{"formula": "BiTe", "sg": "P-3m1", "case": "holes", "xc": "r²SCAN + spin-orbit coupling", "remark": "The undoped crystal's own electrons and holes change the coefficient by 10 μV/K or more up to 10²⁰ per cm³ at 300 K, up to 10²⁰ at 600 K and up to 10²⁰ at 900 K, and the second set's often at heavier doping and lower temperature too. Those values, of which some even have their sign reversed, hang on the overlap, and on giving electrons and holes the same relaxation time. r2SCAN can close a real gap. HSE06 gives these bands no gap", "maximum power factor per unit relaxation time (PF/τ) at 300 K [×10¹⁰ W/(m K² s)]": 5.5, "maximum power factor per unit relaxation time (PF/τ) at 600 K [×10¹⁰ W/(m K² s)]": 3.9, "maximum power factor per unit relaxation time (PF/τ) at 900 K [×10¹⁰ W/(m K² s)]": 2.7}
{"formula": "NbAgCs2S4", "sg": "#70", "case": "electron carriers", "xc": "HSE06 + spin-orbit coupling", "maximum power factor per unit relaxation time (PF/τ) at 600 K [×10¹⁰ W/(m K² s)]": 16, "maximum power factor per unit relaxation time (PF/τ) at 900 K [×10¹⁰ W/(m K² s)]": 17}
{"formula": "MgS", "sg": "R3m", "case": "electrons", "xc": "HSE06 + spin-orbit coupling", "maximum power factor per unit relaxation time (PF/τ) for Seebeck magnitudes ≥ 100 μV/K at 600 K [×10¹⁰ W/(m K² s)]": 5.9}
{"formula": "PbSb2Te4", "sg": "#166", "case": "positive charge carriers (holes)", "xc": "r²SCAN + spin-orbit coupling", "remark": "The undoped crystal's own electrons and holes change the coefficient by 10 μV/K or more up to 10¹⁸ per cm³ at 300 K, up to 10¹⁹ at 600 K and up to 10²⁰ at 900 K, and the second set's often at heavier doping and lower temperature too. Those values hang on the gap, and on giving electrons and holes the same relaxation time. r2SCAN can close a real gap. HSE06 gives these bands a gap of 0.12 eV", "maximum power factor per unit relaxation time (PF/τ) at 900 K [×10¹⁰ W/(m K² s)]": 63}
{"formula": "15R-zinc sulfide", "case": "positive charge carriers (holes)", "xc": "HSE06 + spin-orbit coupling", "maximum power factor per unit relaxation time (PF/τ) for Seebeck magnitudes ≥ 100 μV/K at 300 K [×10¹⁰ W/(m K² s)]": 8.9}
{"formula": "HoTlSe2", "sg": "#166", "case": "electron carriers", "xc": "HSE06 hybrid DFT", "maximum power factor per unit relaxation time (PF/τ) at 300 K [×10¹⁰ W/(m K² s)]": 24, "maximum power factor per unit relaxation time (PF/τ) at 600 K [×10¹⁰ W/(m K² s)]": 68, "maximum power factor per unit relaxation time (PF/τ) at 900 K [×10¹⁰ W/(m K² s)]": 110}
{"formula": "Sb2Se2S", "sg": "R-3m", "case": "holes", "xc": "HSE06 + spin-orbit coupling", "maximum power factor per unit relaxation time (PF/τ) at 900 K [×10¹⁰ W/(m K² s)]": 82}
{"formula": "SnBi4Te7", "sg": "#164", "case": "electron carriers", "xc": "HSE06 + spin-orbit coupling", "maximum power factor per unit relaxation time (PF/τ) for Seebeck magnitudes ≥ 100 μV/K at 300 K [×10¹⁰ W/(m K² s)]": 2.7, "maximum power factor per unit relaxation time (PF/τ) for Seebeck magnitudes ≥ 100 μV/K at 600 K [×10¹⁰ W/(m K² s)]": 5.7}
{"formula": "ordered GaSe0.75S0.25", "sg": "#186", "case": "electron carriers", "xc": "r²SCAN + spin-orbit coupling", "maximum power factor per unit relaxation time (PF/τ) at 300 K [×10¹⁰ W/(m K² s)]": 13, "maximum power factor per unit relaxation time (PF/τ) at 600 K [×10¹⁰ W/(m K² s)]": 41, "maximum power factor per unit relaxation time (PF/τ) at 900 K [×10¹⁰ W/(m K² s)]": 75}
{"formula": "Sc2BaSi3O10", "sg": "#11", "case": "electron carriers", "xc": "HSE06 + spin-orbit coupling", "remark": "The electrons are so heavy that they may hop rather than move in bands, which the calculation assumes", "maximum power factor per unit relaxation time (PF/τ) at 300 K [×10¹⁰ W/(m K² s)]": 8.7, "maximum power factor per unit relaxation time (PF/τ) at 600 K [×10¹⁰ W/(m K² s)]": 9.6, "maximum power factor per unit relaxation time (PF/τ) at 900 K [×10¹⁰ W/(m K² s)]": 8.8}
{"formula": "AuCaP", "sg": "#194", "case": "positive charge carriers (holes)", "xc": "HSE06 + spin-orbit coupling", "maximum power factor per unit relaxation time (PF/τ) at 300 K [×10¹⁰ W/(m K² s)]": 3.6, "maximum power factor per unit relaxation time (PF/τ) at 600 K [×10¹⁰ W/(m K² s)]": 11, "maximum power factor per unit relaxation time (PF/τ) at 900 K [×10¹⁰ W/(m K² s)]": 18}
{"formula": "InYBa3S6", "sg": "#167", "case": "electron carriers", "xc": "HSE06 + spin-orbit coupling", "maximum power factor per unit relaxation time (PF/τ) at 300 K [×10¹⁰ W/(m K² s)]": 10, "maximum power factor per unit relaxation time (PF/τ) at 600 K [×10¹⁰ W/(m K² s)]": 22, "maximum power factor per unit relaxation time (PF/τ) at 900 K [×10¹⁰ W/(m K² s)]": 28}
{"formula": "Cd5Te4Se", "sg": "P3m1", "case": "holes", "xc": "HSE06 + spin-orbit coupling", "maximum power factor per unit relaxation time (PF/τ) at 300 K [×10¹⁰ W/(m K² s)]": 2.7, "maximum power factor per unit relaxation time (PF/τ) at 600 K [×10¹⁰ W/(m K² s)]": 8.9, "maximum power factor per unit relaxation time (PF/τ) at 900 K [×10¹⁰ W/(m K² s)]": 17}
{"formula": "BaLiGe2", "sg": "#62", "case": "positive charge carriers (holes)", "xc": "HSE06 + spin-orbit coupling", "maximum power factor per unit relaxation time (PF/τ) at 600 K [×10¹⁰ W/(m K² s)]": 0.086, "maximum power factor per unit relaxation time (PF/τ) at 900 K [×10¹⁰ W/(m K² s)]": 0.23}
{"formula": "HfZnN2", "sg": "#141", "case": "electron carriers", "xc": "HSE06 + spin-orbit coupling", "maximum power factor per unit relaxation time (PF/τ) at 300 K [×10¹⁰ W/(m K² s)]": 4.5, "maximum power factor per unit relaxation time (PF/τ) at 600 K [×10¹⁰ W/(m K² s)]": 15, "maximum power factor per unit relaxation time (PF/τ) at 900 K [×10¹⁰ W/(m K² s)]": 27}
{"formula": "SnBa2S3F2", "sg": "#62", "case": "electron carriers", "xc": "r²SCAN + spin-orbit coupling", "maximum power factor per unit relaxation time (PF/τ) at 300 K [×10¹⁰ W/(m K² s)]": 4.3, "maximum power factor per unit relaxation time (PF/τ) at 600 K [×10¹⁰ W/(m K² s)]": 7.6, "maximum power factor per unit relaxation time (PF/τ) at 900 K [×10¹⁰ W/(m K² s)]": 8.8}